First-principles data

NaGaO2 (space group Pnma) by r²SCAN+rVV10 → theoretical density 4.86 g cm⁻³, energy above the lowest-energy combination of other phases 120 meV atom⁻¹, atomization energy per atom 4.45 eV per atom; vs lab value: NaGaO2 (β-NaFeO2 type, Pna21): density = 3.91 g/cm³
Sr<sub>6</sub>LaPd<sub>17</sub> (space group R3m) by r²SCAN → theoretical density 8.66 g cm⁻³, energy above the lowest-energy combination of other phases 13 meV atom⁻¹, atomization energy per atom 4.15 eV per atom, density of states at the Fermi level 0.42 per eV per atom
YPa3N4 (space group P4/nmm) by r²SCAN → theoretical density 11.61 g cm⁻³, energy above the lowest-energy combination of other phases 14 meV atom⁻¹, atomization energy per atom 7.12 eV per atom, density of states at the Fermi level 0.57 per eV per atom
RhHg<sub>2</sub> (space group P4/mmm) by r²SCAN+rVV10 → theoretical density 13.37 g cm⁻³, energy above the lowest-energy combination of other phases -1 meV atom⁻¹, atomization energy per atom 2.49 eV per atom, density of states at the Fermi level 0.30 per eV per atom
RbTiO<sub>3</sub> (space group C2/m) by r²SCAN → theoretical density 3.77 g cm⁻³, energy above the lowest-energy combination of other phases 65 meV atom⁻¹, atomization energy per atom 5.34 eV per atom
BaGdNi<sub>4</sub>Si<sub>4</sub> (space group P4/mmm) by r²SCAN → theoretical density 6.24 g cm⁻³, energy above the lowest-energy combination of other phases 59 meV atom⁻¹, atomization energy per atom 4.99 eV per atom, density of states at the Fermi level 0.56 per eV per atom
Zr<sub>8</sub>O<sub>3</sub>N<sub>6</sub> (space group R-3m) by r²SCAN → theoretical density 6.88 g cm⁻³, energy above the lowest-energy combination of other phases 95 meV atom⁻¹, atomization energy per atom 7.15 eV per atom, density of states at the Fermi level 0.17 per eV per atom
KCu<sub>3</sub>O<sub>4</sub> (space group P4/mmm) by r²SCAN+U+rVV10 → theoretical density 4.41 g cm⁻³, energy above the lowest-energy combination of other phases 51 meV atom⁻¹
Be<sub>2</sub>FeAl<sub>3</sub>O<sub>8</sub> (space group P2<sub>1</sub>/m) by r²SCAN+U → theoretical density 3.95 g cm⁻³, energy above the lowest-energy combination of other phases 9 meV atom⁻¹
Hf<sub>5</sub>CN<sub>4</sub> (space group I4/m) by r²SCAN → theoretical density 13.57 g cm⁻³, energy above the lowest-energy combination of other phases 11 meV atom⁻¹, atomization energy per atom 7.68 eV per atom, density of states at the Fermi level 0.28 per eV per atom
RaGeO<sub>3</sub> (space group P6<sub>3</sub>/mmc) by r²SCAN → theoretical density 7.74 g cm⁻³, atomization energy per atom 5.12 eV per atom
Al1 Ba3 F1 H1 N1 O3 (space group Cmce) by r²SCAN+rVV10 → theoretical density 5.60 g cm⁻³, energy above the lowest-energy combination of other phases -14 meV atom⁻¹, atomization energy per atom 5.38 eV per atom
CsSc<sub>2</sub>ThAsTe<sub>3</sub> (space group P-3m1) by r²SCAN → theoretical density 6.11 g cm⁻³, energy above the lowest-energy combination of other phases 23 meV atom⁻¹, atomization energy per atom 4.51 eV per atom, density of states at the Fermi level 0.31 per eV per atom
S (space group P3221) by r²SCAN+rVV10 → theoretical density 2.24 g cm⁻³, energy above the lowest-energy combination of other phases 22 meV atom⁻¹, atomization energy per atom 3.03 eV per atom; vs lab value: S (Fddd): cohesive energy = 279 kJ/mol (atomisation enthalpy); S (α, orthorhombic, Fddd): density = 2 g/cm³
Sr<sub>5</sub>CaCu<sub>12</sub>Si<sub>6</sub>Se<sub>24</sub> (space group C2) by LDA → theoretical density 5.27 g cm⁻³, energy above the lowest-energy combination of other phases 46 meV atom⁻¹
Li3FeN2 (space group Ibam) by r²SCAN → theoretical density 3.16 g cm⁻³, energy above the lowest-energy combination of other phases -75 meV atom⁻¹, atomization energy per atom 3.73 eV per atom
LiNiAlO<sub>4</sub> (space group P4<sub>1</sub>22) by r²SCAN+U → theoretical density 4.15 g cm⁻³, energy above the lowest-energy combination of other phases -6 meV atom⁻¹
K2Zn13Te14 (space group P42/nmc) by r²SCAN+rVV10 → theoretical density 5.41 g cm⁻³, energy above the lowest-energy combination of other phases 27 meV atom⁻¹, atomization energy per atom 2.62 eV per atom
BaTi<sub>3</sub>O<sub>7</sub> (space group C2/c) by r²SCAN → theoretical density 4.85 g cm⁻³, energy above the lowest-energy combination of other phases 27 meV atom⁻¹, atomization energy per atom 6.63 eV per atom; vs lab value: BaTi3O7 (phase not stated): density = 4.7 g/cm³ (pycnometric)
YRhAgSi (space group Cmcm) by PBEsol → theoretical density 7.37 g cm⁻³, energy above the lowest-energy combination of other phases 45 meV atom⁻¹, density of states at the Fermi level 0.53 per eV per atom
Mn2AuTe6 (space group No. 58) by r²SCAN → theoretical density 6.82 g cm⁻³, energy above the lowest-energy combination of other phases 12 meV atom⁻¹, atomization energy per atom 2.90 eV per atom, density of states at the Fermi level 0.22 per eV per atom
Hf3AsN3 (space group P-31m) by r²SCAN → theoretical density 9.74 g cm⁻³, atomization energy per atom 6.75 eV per atom, density of states at the Fermi level 0.21 per eV per atom
Na<sub>3</sub>MoO<sub>5</sub> (space group P4<sub>2</sub>/ncm) by r²SCAN+U → theoretical density 2.97 g cm⁻³, energy above the lowest-energy combination of other phases 113 meV atom⁻¹
La6Nd2O10NF (space group P2/m), no spin by r²SCAN → theoretical density 6.63 g cm⁻³